[a mean-field microkinetic model on rev-vdW-DF2 (worse than guessing on published processes)] thermal ALD of Rh on Rh(111) from Rh(cod)Cp, then NH3, doses: 10 Pa for 2 s then 100 Pa for 10 s, with 5 s purges, cod: 1,5-cyclooctadiene (remark: this model missed its lab check; the model has no sink for the precursor's carbon, so any that stays limits growth; no growth of Rh, with solid C favoured; that may be false, as this functional puts deposition too far uphill): net Rh growth per cycle (100 °C) = 0.00 atoms/nm², net Rh growth per cycle (200 °C) = 0.00 atoms/nm², net Rh growth per cycle (300 °C) = 0.00 atoms/nm²
[a mean-field microkinetic model on rev-vdW-DF2 (worse than guessing on published processes)] thermal RhSi ALD (first pulse: [RhCl(CO)2]2, second pulse: Si3H8, substrate: Si-terminated RhSi(011), prototype: MnP, axes: b < a < c), doses: 10 Pa for 2 s then 100 Pa for 10 s, with 5 s purges (remark: this model missed its lab check; growth from the precursor alone may be false; the model has no sink for the precursor's carbon, so any that stays limits growth; some by-products' volatility is assumed; saturation is unsure, as dense layers rebuild the surface; self-limited growth, with solid SiC favoured): net Rh growth per cycle (200 °C) = 3.5 atoms/nm², net Si growth per cycle (200 °C) = 4.6 atoms/nm²